Computed values

3-atom platinum cluster on the bare (110) surface of rutile TiO$_{2}$, lowest form found, unreacted with the surface | GGA-PBEsol (remark: the same calculation in r2SCAN+rVV10 missed its lab check; the program warned about an electronic state; depends on the slab's thickness) | E$_{b}$ = (E$_{slab}$ + n E$_{atom}$ − E$_{cluster}$/slab)/n 4.16 eV
theta-Al2O3 in C2/m, F on O's site next to Mg on Al's site, charge +1, spin 1/2, on the O site with 3 Al at a mean 1.83 Å and the Al site with 6 O at a mean 1.93 Å, about C1 symmetry, nucleus: F with 2 Al at 1.78 to 2.09 Å and 1 Mg at 2.13 Å, part of the defect, 3.11 Å from the atom with the most spin | HSE06 hybrid DFT (remark: HSE06, which gave the structure, may spread the hole too far; in a test radical the isotropic part was over 25% off the all-electron value) | ¹⁹F isotropic hfc constant -3.06 MHz | axial component b of the fluorine-19 hyperfine interaction (A∥ = a$_{iso}$ + 2b) 1.45 MHz
pristine In$_{0.5}$Ga$_{0.5}$As(110), Si atom (bonded to 2 N and 2 C) of intact adsorbed SiMe2(NMe2)2, coverage 0.69 per nm² | HSE06 ΔSCF on r2SCAN+rVV10 geometries (remark: its lab check passed, but had no case like this; the alloy is an ordered stand-in) | Si 2p3/2 BE (vs. E$_{vac}$ of the adsorbate-free surface, one-point calibration to experiment) 106.24 eV
amorphous Ga-Zn oxide (Ga:Zn = 1:1), Ga atom (with a share of the trapped electrons; neighbours O at 1.91, 1.91 and 1.94 Å; nearest metal Ga at 2.49 Å; 1.78 Å from the defect) at an O vacancy holding one H (charge -1; as H on metal; the missing O was bonded to 2 Ga and 1 Zn; nearest metals Ga at 1.2 Å, Ga at 1.8 Å, Zn at 2.1 Å, Ga at 3.4 Å and Ga at 3.7 Å) | HSE06 ΔSCF on r2SCAN geometries (remark: not checked against measurements; a learned potential made the glass; metals trap two of the electrons; without the cell's charged background, about 0.2 eV higher per unit of positive charge) | Ga 2p core-level shift (CLS) from the mean Ga binding energy in the pristine film -0.29 eV
β-silicon carbide, Mg replacing Si (Mg$_{Si}$), 3C polytype, charge 0, spin 1, about C3v symmetry | DD-PBE0 on HSE06 geometries (remark: such values missed their lab check; not corrected for spin contamination) | axial ZFS D$_{SS}$ from the spin-spin interaction alone 1528 MHz | spin-spin ZFS parameter abs(E$_{SS}$) 0.00 MHz
wurtzite GaN in P63mc, Cd on Ga's site next to In on Ga's site, charge +1, spin 1, about C1 symmetry, nucleus: Ga with 4 N at 1.93 to 1.95 Å, 5.19 Å from the atom with the most spin | r2SCAN on HSE06 geometries | nuclear quadrupole coupling constant (NQCC) of gallium-69 9.50 MHz | Voronoi atomic spin population ρ -0.002 electrons
β-Ga$_{2}$O$_{3}$(010), hydroxylated, terminal OH 5.8 nm⁻², bridging OH 5.8 nm⁻², reaction OH* + MeOH → OMe* + H2O (surface group's replacement), 1.37 nm² cell | r2SCAN+rVV10 | bond distance of the new Ga-O bond in the product state 1.86 Å
In-Zn-O in the amorphous phase (In:Zn at. ratio 1:1), O atom (neighbours Zn at 1.90 Å (which has 4 O), Zn at 1.92 Å (3 O), In at 2.22 Å (5 O), Zn at 2.27 Å (5 O); 3.02 Å from the defect) at interstitial H (charge -1; as H on metal; nearest metals Zn at 1.6 Å, Zn at 1.6 Å, In at 2.9 Å, In at 2.9 Å and In at 3.2 Å) | r2SCAN meta-GGA (remark: not checked against measurements; a learned potential made the glass; usually not the lowest form at this charge; includes a lasting rearrangement of the glass; without the cell's charged background, about 0.2 eV higher per unit of positive charge; with the core hole its sign may differ) | initial-state contribution to the O 1s binding energy shift from the average over O atoms in the defect-free film -0.17 eV | initial-state chemical shift of the O 1s XPS binding energy from the same atom's defect-free value -0.92 eV
ordered Ga$_{0.75}$Al$_{0.25}$P in P$\bar{4}$3m, cubic, Au replacing Ga (Au$_{Ga}$), an ordered alloy | HSE06 hybrid DFT | shortest Au–P bond length, q = -2 2.41 Å | gold displacement from the lattice site in the -2 charge state 0.01 Å
the gas-phase protolysis WOCl2I2 + HI → WOClI3 + HCl | CCSD(T)//ωB97X-D3(BJ) (remark: the same calculation in ωB97M-V missed its lab check on transition metals' reaction enthalpies) | ΔH of reaction at 298 K 1.8 kJ mol⁻¹
bare (111)-oriented iridium surface, surface Ir atom (bonded to 9 Ir, and to C of the adsorbate; 0.1 Å above the adsorbate-free surface's top heavy atom) beside the adsorbed product of the step OMe* → H2C=O* + H* (earlier: OMe is adsorbed alone), coverage 0.98 per nm² | r2SCAN on r2SCAN+rVV10 geometries (remark: the product may have lower forms) | ground-state QTAIM charge of Ir 0.05 e | Bader charge of Ir with the core hole (hole charge included) -0.12 e
C-type yttrium(III) oxide, Zn replacing Y (Zn$_{Y}$), charge +2, spin 3/2, on the Y site with 6 O at a mean 2.28 Å, about C3 symmetry, nucleus: Y with 6 O at 2.21 to 2.36 Å, 2.31 Å from the atom with the most spin, mean of 3 alike | r2SCAN on HSE06 geometries (remark: a lower, rearranged state exists; the ground state is unsure; the isotropic part lacks core polarization) | ⁸⁹Y Fermi contact coupling a$_{iso}$ 2.32 MHz | axial component b of the ⁸⁹Y hyperfine tensor (where A∥ = a + 2b) -0.07 MHz